Crystal & Space group & Case & Functional & Remark & Shortest Cs–neighbor distance in the first coordination shell [angstrom] & Longest center-to-vertex distance in the Cs coordination polyhedron [angstrom] & Mean transverse normal strain [%] \\
\hline
cesium hexafluoroosmate(V) & R-3, #148 & uniaxial [1-100] strain of +3% & HSE06 & doubtful: two programs disagree under PBEsol & 3.185 & 3.384 & -0.580 \\